Relaxed structures from a DFT study of interstitial O near the interface of amorphous HfO2 on amorphous InGaZn4O7

They can include metastable forms and reference structures, such as a clean host or a free molecule. Learned potentials proposed many of the starting structures, and made any amorphous part.

A periodic cell (Ga22Hf80In22O315Zn88, charge -2), relaxed in HSE06:
527
Lattice="11 11 0 -11 11 0 0 0 26.5684" pbc="T T T"
O 4.403 8.59 0.031
O -6.697 8.583 0.216
O -0.053 7.069 0.544
O -0.048 18.094 0.54
O 2.962 6.437 0.606
O 2.932 17.442 0.643
O -3.212 13.284 0.697
In 1.501 2.499 0.841
In 1.533 13.494 0.829
O 6.762 8.948 0.914
O -1.254 9.419 0.9
O -1.272 20.468 0.895
Zn 0.141 10.782 1.044
Zn -3.662 6.988 1.146
O -4.391 8.795 1.141
Zn -3.68 18.088 1.097
Zn 0.174 21.766 1.056
O -4.881 5.467 1.328
Zn 2.872 8.358 1.327
Zn -5.109 12.893 1.332
O -4.819 16.503 1.302
O 1.883 9.96 1.411
O 5.169 10.968 1.441
Zn 5.893 12.775 1.403
O 1.291 15.453 1.444
O 1.308 4.46 1.453
Zn -8.215 8.31 1.504
O -9.134 9.958 1.536
In 7.99 10.487 1.54
O -5.76 11.072 1.544
In -3.058 10.246 1.76
Zn 4.415 5.967 1.905
O -0.121 12.649 1.917
O -0.115 1.575 2.011
Ga -1.914 13.289 2.023
Zn 4.367 16.951 1.99
Zn -7.632 11.053 2.144
Zn -0.824 7.861 2.212
Zn 3.337 11.035 2.152
O 7.829 12.413 2.246
Zn -0.842 18.862 2.18
Zn 5.521 9.204 2.513
O 2.627 12.815 2.461
O -8.353 12.855 2.468
O 5.39 14.146 2.63
Ga -1.692 2.339 2.742
O -2.119 4.093 2.69
Zn -4.108 4.307 2.719
Zn -5.531 8.928 2.749
O -5.541 14.16 2.691
Zn -4.049 15.342 2.678
O -2.564 7.175 2.786
O 4.261 7.774 2.752
O -2.115 14.942 2.774
O -2.568 18.14 2.775
O -6.917 7.69 2.938
O -2.43 11.771 2.979
Zn 1.475 5.169 3.207
Zn 1.441 16.093 3.215
O 3.469 5.416 3.601
O 7.112 9.943 3.557
O 3.441 16.317 3.632
Zn 0.992 1.823 3.716
O 0.134 6.501 3.679
O -4.113 9.783 3.745
Zn 0.901 12.78 3.689
In -7.259 14.197 3.748
O 0.091 17.453 3.667
In 3.699 14.134 3.753
O -0.785 9.147 3.942
O 4.167 10.378 3.912
O -0.773 20.12 3.932
O -7.054 10.497 4.001
In -1.972 5.678 4.132
In -1.94 16.587 4.13
Zn 8.19 8.557 4.345
O 1.728 3.516 4.427
Zn -1.327 11.055 4.439
Zn 5.852 11.222 4.413
O 1.691 14.487 4.412
O -1.051 1.847 4.481
Ga 3.72 7.104 4.452
Zn -5.295 11.174 4.463
O -3.929 4.834 4.629
O 2.245 8.301 4.615
Zn -2.777 8.697 4.634
O -3.917 15.854 4.622
O 2.128 19.303 4.629
Zn 10.095 10.908 4.7
Ga 3.523 17.925 4.687
Ga 0.425 7.987 4.764
Ga 0.351 18.896 4.798
O 1.617 11.299 4.992
Ga 2.875 9.998 5.137
O -9.74 11.284 5.097
O -0.523 12.664 5.122
O -6.015 13.042 5.078
O 4.989 13.02 5.06
Ga -8.31 9.979 5.171
Zn -4.627 14.325 5.473
Zn 6.318 14.335 5.506
O 5.083 7.387 5.635
O -2.761 7.121 5.715
O -5.997 7.357 5.71
O -2.712 18.149 5.663
Zn 1.009 4.638 5.922
O -0.982 4.918 5.854
Zn 1.072 15.591 5.94
O -0.956 15.923 5.896
Zn -1.457 3.025 6.081
Zn -4.516 6.117 6.067
O -2.245 10.326 6.062
Zn -4.477 17.116 6.064
O 8.915 10.47 6.154
Zn -1.381 14.027 6.213
O 2.389 17.055 6.231
O 2.27 5.993 6.431
O 6.023 10.856 6.393
Ga 0.989 12.319 6.428
O -5.076 10.819 6.46
O 0.046 7.921 6.558
O 0.071 18.908 6.611
Ga 1.176 1.301 6.664
Zn 5.38 8.97 6.745
O -3.249 13.388 6.744
Zn -5.721 8.921 6.834
Zn 4.572 12.247 6.779
Zn -6.353 12.313 6.821
O 7.753 13.427 6.751
O 0.432 2.935 6.931
O -7.772 9.473 6.906
O 3.419 9.548 6.873
Ga -3.376 11.469 6.946
O -5.639 15.502 6.896
O 5.351 15.512 6.9
Ga 7.671 11.529 6.969
O 0.566 14.034 7.071
In -1.54 6.536 7.328
Zn -0.86 9.572 7.274
In -1.54 17.531 7.326
O -8.163 12.107 7.434
O 2.747 12.156 7.404
Zn -0.852 20.55 7.354
Zn 3.694 5.257 7.502
Zn 3.706 16.303 7.51
Zn 1.909 7.562 7.603
Zn 2.007 18.672 7.559
O 0.094 11.25 7.672
O 0.169 0.22 7.761
O -3.355 5.496 8.03
O -3.363 16.51 8.013
O -4.718 8.322 8.423
O 6.332 8.331 8.36
Ga 2.643 10.493 8.401
In -4.415 14.648 8.424
In 6.571 14.664 8.431
Ga -8.349 10.441 8.514
O -5.761 13.022 8.546
O 5.216 13.036 8.485
Zn 0.649 3.878 8.712
O -0.306 5.571 8.733
O -1.614 8.402 8.727
O -1.656 19.391 8.746
O 1.504 9.072 8.809
O -3.305 11.243 8.752
O 7.685 11.271 8.774
Zn 0.655 14.916 8.793
O -0.315 16.609 8.774
O 3.502 17.889 8.785
O 2.608 4.121 8.943
O 3.508 6.877 8.884
O 1.491 20.046 8.933
O 2.621 15.183 8.973
Zn -7.679 13.341 9.248
Zn 3.257 13.337 9.152
Zn 4.602 8.379 9.445
Ga 0.24 11.943 9.368
Ga 0.263 0.915 9.472
In -4.251 6.494 9.607
O -6.806 10.243 9.639
O 4.169 10.273 9.586
Zn -5.238 11.505 9.621
Zn 5.708 11.56 9.605
In -4.272 17.459 9.613
Zn -6.422 8.314 9.671
O -0.304 2.586 9.815
In -3.278 9.342 9.822
In 7.649 9.354 9.81
O 2.015 11.769 9.842
O -0.359 13.586 9.822
O -8.94 11.781 9.861
O -5.64 15.891 10.045
O 5.368 15.949 10.07
In -0.052 8.966 10.232
In -0.142 19.923 10.239
O -0.871 10.901 10.367
O 10.122 10.87 10.398
Zn -2.693 12.356 10.416
O -3.613 14.119 10.404
O 7.343 14.128 10.414
In 3.313 5.506 10.465
Ga -0.708 5.943 10.462
Zn 8.224 12.356 10.452
In 3.329 16.563 10.451
Ga -0.743 16.938 10.496
O 6.037 7.989 10.848
O -2.551 6.132 10.871
O -4.772 8.047 10.932
O -2.587 17.117 10.904
O 0.546 7.153 11.027
O 4.031 13.13 11.025
O -4.05 11.008 11.104
O 6.856 11.002 11.093
O -6.919 13.103 11.08
O 0.439 18.178 11.146
Zn -5.41 14.348 11.366
Zn 5.537 14.369 11.358
O -1.997 8.875 11.488
O 8.884 8.891 11.485
In 3.314 10.998 11.509
Zn -2.577 4.286 11.611
O -7.263 7.327 11.619
In -7.646 11.021 11.567
Zn -2.556 15.258 11.632
O -0.571 4.576 11.71
O -0.537 15.562 11.721
Zn -0.241 2.646 11.769
Zn -0.238 13.611 11.767
O 1.595 9.821 11.943
O -9.39 9.925 12.011
O 2.296 4.623 12.087
O 3.703 6.902 12.107
Zn 2.023 19.06 12.125
Zn 2.041 7.966 12.161
Zn -1.533 10.624 12.237
Zn 9.45 10.625 12.244
O 2.409 15.736 12.163
O -1.908 12.602 12.316
O 9.077 12.603 12.285
Zn -8.253 13.702 12.421
Zn 2.736 13.716 12.38
Zn -2.721 7.41 12.518
Ga -5.816 8.032 12.586
Ga 5.162 7.954 12.561
O 4.694 9.732 12.569
O -6.232 9.832 12.638
Zn -2.695 18.402 12.557
Zn 6.349 10.79 12.943
O 1.012 1.893 12.989
Zn -4.56 10.827 12.956
O 1.033 12.861 12.975
Zn 0.569 5.454 13.074
Zn 0.605 16.494 13.067
O -5.842 15.033 13.165
O 5.151 15.011 13.192
O -4.477 7.037 13.425
O 6.541 7.048 13.419
O 3.758 11.932 13.443
O -2.815 4.109 13.537
O -7.304 11.994 13.498
Zn 3.501 5.152 13.613
O -2.799 15.121 13.559
Zn -9.933 10.903 13.724
Zn 1.056 10.871 13.69
O 1.369 7.142 13.776
O -4.446 12.648 13.804
O 6.548 12.617 13.8
Zn 3.494 15.984 13.81
O 1.477 18.171 13.751
O -1.482 6.685 13.887
O -0.793 9.994 13.907
Ga -2.716 13.293 13.872
Ga 8.269 13.284 13.852
O -1.421 17.69 13.88
O -0.784 20.979 13.878
Zn -4.494 5.102 13.956
Zn -4.497 16.104 13.975
Zn -0.276 8.131 14.341
O -3.814 9.602 14.304
O 7.165 9.606 14.286
Zn -0.206 19.138 14.316
O 2.958 3.255 14.419
O 2.935 14.147 14.392
O -0.071 4.296 14.641
Zn -6.902 10.31 14.622
Zn 4.078 10.261 14.594
O -0.043 15.307 14.629
O -6.483 8.181 14.662
O 4.516 8.223 14.736
Hf 4.809 13.211 14.69
Hf -6.189 13.27 14.685
O 2.188 9.743 14.895
O -8.774 9.765 14.946
Hf 1.141 2.727 14.986
Hf 1.106 13.689 15.005
O 9.301 12.528 15.168
O -1.685 12.563 15.203
Hf -1.728 5.281 15.345
Hf -1.701 16.282 15.339
O 3.097 5.791 15.432
Hf 2.568 7.74 15.416
Hf -2.248 10.334 15.409
Hf 8.75 10.332 15.371
Hf 2.606 18.739 15.437
Hf -4.484 7.855 15.538
Hf 6.51 7.866 15.526
O 3.071 16.763 15.516
O -3.74 5.898 15.607
O 0.955 11.849 15.594
O -10.021 11.89 15.602
O -3.719 16.925 15.603
O -6.202 11.73 16.032
O 4.78 11.683 16.027
O -5.899 14.817 16.019
O 5.053 14.77 16.037
O -2.531 8.359 16.146
O 0.667 18.956 16.139
O -2.52 19.37 16.114
O -2.81 3.76 16.203
O 0.637 7.981 16.168
O -2.805 14.802 16.228
O -3.429 11.468 16.589
O 7.556 11.452 16.565
O -0.725 21.014 16.604
O -0.76 10.014 16.679
O 1.822 3.342 16.813
O 1.874 14.279 16.794
Hf -9.67 10.305 16.873
Hf 1.305 10.273 16.871
O -5.599 6.598 17.024
O 5.381 6.576 17.006
O -5.15 9.133 16.991
O 5.886 9.103 17.021
Hf 3.374 4.662 17.107
O -1.173 6.046 17.117
O -1.153 17.064 17.11
O -8.072 8.766 17.219
O 2.904 8.775 17.186
Hf -2.255 13.118 17.226
Hf 8.742 13.077 17.202
Hf 3.38 15.619 17.191
Hf -4.403 4.689 17.357
Hf -4.411 15.718 17.357
Hf -0.894 8.041 17.507
Hf -0.881 19.071 17.452
Hf -5.132 11.1 17.695
Hf 5.86 11.07 17.681
O -0.672 14.54 17.892
O -0.764 3.522 18.038
O -9.052 11.733 18.078
O 1.93 11.7 18.072
Hf -6.491 7.941 18.218
Hf 4.476 7.928 18.182
O -0.859 1.037 18.295
O 2.968 6.24 18.318
O -0.868 12.075 18.336
O -3.836 13.82 18.253
O 7.231 13.81 18.297
O 3.027 17.241 18.377
Hf 0.889 2.322 18.514
Hf 0.905 13.308 18.51
O 4.902 15.242 18.512
O -6.138 15.272 18.473
O 0.349 20.415 18.633
O -3.318 5.72 18.685
O 0.345 9.392 18.674
O -3.295 16.802 18.713
O -2.225 19.65 18.919
O -2.239 8.674 18.971
O -6.231 9.89 19.008
O 4.729 9.875 18.966
O 7.479 11.247 19.034
O -3.519 11.268 19.07
Hf -1.394 16.101 19.112
O 2.289 3.814 19.212
Hf -1.462 5.109 19.176
O -5.915 12.482 19.223
O 5.093 12.474 19.22
O 2.334 14.816 19.176
O 0.266 6.843 19.316
O 0.349 17.891 19.325
Hf -1.625 10.624 19.592
Hf 9.353 10.603 19.575
O 5.635 7.4 19.822
O -5.313 7.485 19.889
Hf 1.824 5.678 20.084
Hf -6.834 14.227 20.057
Hf 4.184 14.218 20.106
O -2.218 14.514 20.072
Hf 1.869 16.688 20.101
Hf -3.779 13.009 20.32
Hf 7.197 12.973 20.308
Hf -3.33 18.647 20.268
O -2.357 3.616 20.352
Hf -3.319 7.804 20.424
Hf 1.064 8.776 20.415
Hf 1.079 19.779 20.367
O 0.602 1.998 20.509
O 0.642 12.992 20.506
O 2.739 7.552 20.638
O -8.594 10.327 20.58
O 2.404 10.3 20.574
Hf -6.633 10.991 20.591
Hf 4.365 10.953 20.567
O -0.085 4.676 20.734
O -0.039 15.686 20.68
O 2.772 18.591 20.669
O 8.974 12.117 20.845
O -2.061 6.408 20.934
O -2.016 12.078 20.895
O -2.022 17.34 20.898
O -5.125 14.443 21.035
O -0.125 21.338 21.038
O -0.112 10.345 21.09
O 5.9 14.41 21.105
O 3.539 4.966 21.194
O 3.341 12.649 21.185
O -7.683 12.682 21.161
O 3.557 15.945 21.192
O 8.359 9.493 21.278
O -2.622 9.562 21.355
O 6.165 11.508 21.434
O -4.86 11.587 21.529
Hf -1.025 13.749 21.54
Hf -1.011 2.743 21.57
Hf 4.697 7.352 21.669
Hf -6.287 7.484 21.72
Hf -9.427 11.738 21.836
Hf 1.578 11.709 21.831
O 4.75 9.41 21.868
O -6.312 9.524 21.992
O -0.045 18.967 22.037
O 6.735 7.939 22.129
O -0.053 7.97 22.07
O 1.389 5.91 22.308
O -4.306 8.109 22.255
O -3.044 13.78 22.334
O 1.408 16.929 22.303
Hf -0.771 16.894 22.441
Hf -0.792 5.902 22.459
O -5.224 5.938 22.614
O 5.758 5.859 22.638
O 7.857 13.558 22.649
Hf 6.649 9.997 22.672
O 1.661 3.171 22.916
Hf -1.182 10.008 22.909
Hf -4.435 10.179 22.899
O -0.152 12.145 22.936
Hf -4.475 15.029 22.92
Hf -1.074 20.864 22.858
O -0.167 1.126 22.956
O -9.453 9.719 22.995
O 1.687 9.693 23.014
O 1.772 14.248 22.964
Hf 6.551 15.109 22.951
Hf 2.891 4.593 23.117
O -0.655 14.952 23.147
Hf 2.968 15.687 23.143
O -0.733 3.947 23.198
O 3.57 7.288 23.353
O -2.689 16.492 23.444
O 3.56 18.25 23.362
Hf 1.537 18.697 23.442
O -2.725 5.546 23.453
Hf 1.522 7.692 23.458
O 8.304 10.893 23.524
O -6.429 14.415 23.56
O 4.646 14.508 23.623
O -2.745 11.041 23.668
O -8.573 11.939 23.753
O 2.356 11.984 23.776
O -2.147 19.274 23.778
O -2.23 8.393 23.865
Hf -3.901 7.128 24.137
Hf -3.868 18.062 24.083
O 5.74 11.606 24.211
O -5.195 11.639 24.436
Hf 0.485 2.459 24.503
O -0.078 6.728 24.458
O 6.118 8.898 24.454
Hf 0.574 13.451 24.472
O -0.03 17.733 24.459
O -5.068 8.87 24.58
Hf 7.737 12.498 24.617
O -0.205 9.686 24.74
O 2.434 5.647 24.81
Hf 4.074 12.871 24.813
Zn -1.86 15.085 24.793
O -0.227 20.683 24.771
Zn -1.885 4.159 24.889
Hf -6.941 12.863 24.861
O -3.849 14.498 24.854
O 7.178 14.588 24.937
O 2.456 16.684 24.856
Hf -9.159 10.431 24.985
Hf 1.858 10.404 25
O -1.419 13.09 25.046
O -1.483 2.097 25.108
O 5.623 6.111 25.237
Hf -3.237 12.469 25.217
O 2.162 19.423 25.246
O -5.415 6.117 25.257
O 2.118 8.366 25.289
Hf 3.906 7.109 25.423
O 2.35 2.897 25.545
Hf -7.104 7.164 25.483
O 2.427 13.905 25.577
Hf -1.144 19.09 25.639
O -0.047 4.107 25.73
Hf -1.152 8.127 25.67
O 3.689 11.013 25.711
O -0.005 15.093 25.693
O -7.352 11.018 25.8
O -2.825 7.034 25.943
O -2.809 18.005 25.906
O 0.816 0.873 26.044
Hf 5.575 10.168 26.021
O 0.839 11.87 26.022
Hf -5.485 10.089 26.232
Zn -5.002 15.394 26.223
Zn 5.886 15.385 26.235
O 7.316 11.342 26.265
O 5.121 13.579 26.345
Hf 1.083 5.623 26.381
O -3.56 10.859 26.376
O -6 13.713 26.362
Hf 1.085 16.614 26.388
